DFT results

barium hydride chloride in No. 129 / PBEsol / lattice constant a 4.344 Å / lattice constant c 7.093 Å [lab value: a = 4.408, c = 7.202 Å (PbFCl type)]
FeCoNi4B6 in No. 8 / r2SCAN / computed band gap 0.00 eV
rutile-type cobalt fluoride, (100) surface, t_film = 4.6 Å / PBE+U / net magnetic moment 1.00 μB per atom
lutetium(III) sulfide in No. 167 / rVV10 / hole mass (harmonic mean over directions) 0.519 m_e